Calculated properties

ζ-Cu10Sn3 (#176), As at the Sn position, substitution level 1/6 / r2SCAN / density of states within about 0.4 eV of the Fermi energy 0.232 states/eV per atom
trigonal IrPd2Te6 (iridium palladium telluride) (#162), neutral Te-site vacancy, 27-atom supercell / HSE06 / density of states within about 0.4 eV of the Fermi energy 0.328 states/eV per atom
trigonal BaIrRhO6 (barium iridium rhodium oxide) (#149) / LAK / density of states within about 0.4 eV of the Fermi energy 0.501 states/eV per atom
Sr2CuZn7 (C222), Ni substituting for Zn (site 4 of 5), 1 in 21 / vdW-DF-cx / density of states within about 0.4 eV of the Fermi energy 0.512 states/eV per atom
trigonal Mo1 Se3 Te1 Zr1 (#156), As at the Se position (site 2 of 3), substitution level 1/12 / r2SCAN+rVV10 / density of states within about 0.4 eV of the Fermi energy 0.465 states/eV per atom
trigonal intermetallic SrLaIr (#156), Y at the La position, substitution level 1/9 / r2SCAN / density of states within about 0.4 eV of the Fermi energy 0.506 states/eV per atom
marcasite-type RuN2, W at the Ru position, substitution level 1/8 / LDA / density of states within about 0.4 eV of the Fermi energy 0.413 states/eV per atom
monoclinic ZrTiTe4 (zirconium titanium telluride) (#10), neutral N interstitial, 48-atom supercell / HSE06+D3(BJ) / density of states within about 0.4 eV of the Fermi energy 0.168 states/eV per atom
monoclinic intermetallic Ru3Pt4NiAl4 (#8) / AM05 / density of states within about 0.4 eV of the Fermi energy 0.750 states/eV per atom
tetragonal HfTa2N (hafnium tantalum nitride) (#129), Sn at the Hf position, substitution level 1/8 / r2SCAN+SOC / density of states within about 0.4 eV of the Fermi energy 0.649 states/eV per atom
orthorhombic intermetallic Mg5Pt6Al (#71), Fe at the Pt position (13-fold site), substitution level 1/12 / HSE06 / density of states within about 0.4 eV of the Fermi energy 0.209 states/eV per atom / degree of spin polarisation around E_F -9.03 % / total spin magnetic moment of the cell 2.746 μ_B / maximum local spin moment 3.227 μ_B
tetragonal intermetallic V4Mo3Fe (#123), neutral vanadium-site vacancy (8-fold site), 32-atom supercell / PBEsol / density of states within about 0.4 eV of the Fermi energy 0.924 states/eV per atom / degree of spin polarisation around E_F 12.82 % / total spin magnetic moment of the cell 1.951 μ_B / maximum local spin moment 1.125 μ_B
orthorhombic intermetallic LaScNi10 (#47), neutral Ni-site vacancy (site 1 of 5), 24-atom supercell / WC / density of states within about 0.4 eV of the Fermi energy 1.287 states/eV per atom / degree of spin polarisation around E_F -26.54 % / total spin magnetic moment of the cell 4.686 μ_B / maximum local spin moment 0.326 μ_B
tetragonal MgPt5P (magnesium platinum phosphide) (#123) / TASK / density of states within about 0.4 eV of the Fermi energy 0.360 states/eV per atom
Mg5In (C2/m) / mBEEF (remark: doubtful) / density of states within about 0.4 eV of the Fermi energy 0.383 states/eV per atom
Heusler MnCo2Si, Al at the Co position, substitution level 1/16 / r2SCAN / density of states within about 0.4 eV of the Fermi energy 0.287 states/eV per atom / degree of spin polarisation around E_F 75.68 % / total spin magnetic moment of the cell 40 μ_B / maximum local spin moment 3.221 μ_B
rhombohedral Ta2Mn3Ge (tantalum manganese germanide) (#166), neutral Ge-site vacancy, 24-atom supercell / r2SCAN / density of states within about 0.4 eV of the Fermi energy 0.820 states/eV per atom / degree of spin polarisation around E_F -2.88 % / total spin magnetic moment of the cell 20.61 μ_B / maximum local spin moment 2.494 μ_B
tetragonal intermetallic Al2Fe25 (#139), middle dopant pair / HSE12s / density of states within about 0.4 eV of the Fermi energy 0.444 states/eV per atom / degree of spin polarisation around E_F -55.85 % / total spin magnetic moment of the cell 75.53 μ_B / maximum local spin moment 3.324 μ_B
Ti2W3C2N3 (P3m1), neutral N vacancy (site 3 of 3), 40-atom cell / PBEsol (remark: doubtful: the average over energy may be far from the value at the Fermi level itself, and can even change the other way) / density of states within about 0.4 eV of the Fermi energy 0.458 states/eV per atom
trigonal intermetallic Ta2MoCo8Ni (#156), neutral Co-site vacancy (next to 6 Co, 2 Mo, 1 Ni and 3 Ta), 36-atom supercell / HSE03 (remark: doubtful: the cells may be in different spin or electronic states, so their differences needn't come from the stated change) / density of states within about 0.4 eV of the Fermi energy 0.542 states/eV per atom / degree of spin polarisation around E_F 0.68 % / total spin magnetic moment of the cell 38.28 μ_B
trigonal intermetallic ZnIr2Sn2 (#164) / PBEsol / density of states within about 0.4 eV of the Fermi energy 0.421 states/eV per atom
cubic perovskite SrFeO3 (#221), vanadium at the Fe position, substitution level 1/7 / HSEsol / density of states within about 0.4 eV of the Fermi energy 0.067 states/eV per atom / degree of spin polarisation around E_F 99.82 % / total spin magnetic moment of the cell 25 μ_B / maximum local spin moment 3.639 μ_B
monoclinic intermetallic CoPd3Ni4 (#6), neutral Ni-site vacancy (site 4 of 4), 32-atom supercell / r2SCAN / density of states within about 0.4 eV of the Fermi energy 0.984 states/eV per atom / degree of spin polarisation around E_F -70.68 % / total spin magnetic moment of the cell 23.68 μ_B / maximum local spin moment 2.171 μ_B
Ni2VP3 (Pmc21) / HSE06 / density of states within about 0.4 eV of the Fermi energy 0.274 states/eV per atom